Computed values

Q: What does DFT (r2SCAN) give for Ge on Zr's site next to La on Zr's site in monoclinic ZrO2 (P21/c) (charge -1) (remark: such values missed their lab check)?
A: The O 1s EB(defective) − EB(pristine) in the initial-state picture for an atom 0.9 Å from the defect centre is -0.30 eV, the O 1s EB(defective) − EB(pristine) in the initial-state picture for an atom 2.0 Å from the defect centre is 0.12 eV, the O 1s EB(defective) − EB(pristine) in the initial-state picture for an atom 2.3 Å from the defect centre is 0.10 eV, the O 1s EB(defective) − EB(pristine) in the initial-state picture for an atom 2.6 Å from the defect centre is -0.29 eV, the O 1s EB(defective) − EB(pristine) in the initial-state picture for an atom 3.0 Å from the defect centre is -0.08 eV and the initial-state O 1s BE shift vs. pristine bulk (one atom at 3.2 Å from the defect center, lower-valued of 2 distinct environments there) is -0.49 eV.

Q: What does DFT (r2SCAN) give for the (Ti_Hf–V_O) defect complex in hafnium silicate (I41/amd) (net charge 0 e) (remark: such values missed their lab check)?
A: The initial-state O 1s BE shift vs. pristine bulk (one atom at 1.9 Å from the defect center, lower-valued of 2 distinct environments there) is 0.02 eV, the initial-state O 1s core-level binding energy shift relative to the pristine crystal for an atom 1.9 Å from the defect center (higher value of 2 inequivalent site types at that distance) is 0.37 eV, the initial-state O 1s BE shift vs. the perfect crystal (avg. of 2 atoms, 2.1 Å from defect center) is 0.11 eV, the O 1s EB(defective) − EB(pristine) in the initial-state picture for an atom 2.9 Å from the defect centre is 0.15 eV, the initial-state O 1s BE shift vs. the perfect crystal (avg. of 2 atoms, 3.1 Å from defect center) is -0.04 eV and the initial-state O 1s BE shift vs. the perfect crystal (avg. of 2 atoms, 3.3 Å from defect center) is -0.15 eV.

Task: estimate the DFT (r2SCAN) result for N on O's site next to interstitial Cu in α-Al2O3 (R-3c) (charge 0) (remark: such values missed their lab check).
Answer: O 1s EB(defective) − EB(pristine) in the initial-state picture for an atom 3.1 Å from the defect centre 0.39 eV, O 1s EB(defective) − EB(pristine) in the initial-state picture for an atom 3.3 Å from the defect centre -0.24 eV and O 1s EB(defective) − EB(pristine) in the initial-state picture for an atom 4.4 Å from the defect centre 0.21 eV

Q: What does DFT (r2SCAN) give for the (N_O–Ta_Hf) defect complex in ordered Hf0.5Zr0.5O2 (Pc) (polar orthorhombic phase, alternating Hf/Zr (001) layers, charge state 0, O site coordinated by 2 Hf (2.13–2.25 Å) and 2 Zr (2.13–2.26 Å)) (remark: such values missed their lab check)?
A: The O 1s EB(defective) − EB(pristine) in the initial-state picture for an atom 2.1 Å from the defect centre is 0.17 eV, the initial-state O 1s BE shift vs. the perfect crystal (avg. of 2 atoms, 2.2 Å from defect center) is 0.11 eV, the initial-state O 1s BE shift vs. pristine bulk (one atom at 2.6 Å from the defect center, lower-valued of 2 distinct environments there) is 0.22 eV, the initial-state O 1s core-level binding energy shift relative to the pristine crystal for an atom 2.6 Å from the defect center (higher value of 2 inequivalent site types at that distance) is 0.34 eV, the O 1s EB(defective) − EB(pristine) in the initial-state picture for an atom 2.9 Å from the defect centre is 0.14 eV and the O 1s EB(defective) − EB(pristine) in the initial-state picture for an atom 3.1 Å from the defect centre is -0.06 eV.

Task: estimate the DFT (r2SCAN) result for Co_i in monoclinic hafnium oxide (net charge -1 e) (remark: such values missed their lab check).
Answer: initial-state O 1s BE shift vs. pristine bulk (one atom at 1.9 Å from the defect center, lower-valued of 2 distinct environments there) 0.49 eV, initial-state O 1s core-level binding energy shift relative to the pristine crystal for an atom 1.9 Å from the defect center (higher value of 2 inequivalent site types at that distance) 0.58 eV, O 1s EB(defective) − EB(pristine) in the initial-state picture for an atom 2.0 Å from the defect centre 0.33 eV, O 1s EB(defective) − EB(pristine) in the initial-state picture for an atom 2.3 Å from the defect centre -0.05 eV, initial-state O 1s BE shift vs. pristine bulk (one atom at 2.9 Å from the defect center, lower-valued of 2 distinct environments there) -0.51 eV and O 1s BE(defective) − BE(pristine), initial state only, 2-atom mean for the higher-valued of 2 kinds of site at 2.9 Å from the defect centre -0.18 eV

Task: estimate the DFT (r2SCAN) result for the (B_Mg–Sc_Mg) defect complex in rocksalt magnesium oxide (net charge +2 e) (remark: such values missed their lab check).
Answer: initial-state O 1s BE shift vs. the perfect crystal (avg. of 2 atoms, 3.7 Å from defect center) 0.88 eV and O 1s EB(defective) − EB(pristine) in the initial-state picture for an atom 4.4 Å from the defect centre 0.79 eV

Task: estimate the DFT (r2SCAN) result for Zr on In's site next to interstitial O in bixbyite In2O3 (Ia-3) (charge -1, on the In site with 6 O at 2.13 to 2.23 Å) (remark: such values missed their lab check).
Answer: O 1s EB(defective) − EB(pristine) in the initial-state picture for an atom 1.0 Å from the defect centre -1.57 eV, initial-state O 1s core-level shift (CLS, binding-energy scale) from the perfect lattice for one atom in the shell 2.1 Å from the defect center, ranked 3rd of the shell's 3 site classes by decreasing value -0.97 eV, initial-state O 1s core-level shift (ΔBE) from pristine bulk for one atom in the shell 2.1 Å from the defect center, ranked 2nd of the shell's 3 site classes by decreasing value -0.66 eV, initial-state O 1s BE shift vs. pristine bulk (one atom at 2.1 Å from the defect center, highest-valued of 3 distinct environments there) -0.52 eV, O 1s EB(defective) − EB(pristine) in the initial-state picture for an atom 2.7 Å from the defect centre -0.37 eV and O 1s EB(defective) − EB(pristine) in the initial-state picture for an atom 3.0 Å from the defect centre -0.36 eV

Q: What does DFT (r2SCAN) give for the (N_O–V_Sc) defect complex in bixbyite scandium oxide (Sc site (6 × O, 2.08–2.16 Å), q = +2) (remark: such values missed their lab check)?
A: The O 1s EB(defective) − EB(pristine) in the initial-state picture for an atom 3.3 Å from the defect centre is 0.67 eV, the O 1s EB(defective) − EB(pristine) in the initial-state picture for an atom 3.4 Å from the defect centre is 0.52 eV, the O 1s EB(defective) − EB(pristine) in the initial-state picture for an atom 3.8 Å from the defect centre is 0.51 eV, the initial-state O 1s BE shift vs. the perfect crystal (avg. of 2 atoms, 5.0 Å from defect center) is 0.64 eV and the O 1s EB(defective) − EB(pristine) in the initial-state picture for an atom 5.2 Å from the defect centre is 0.63 eV.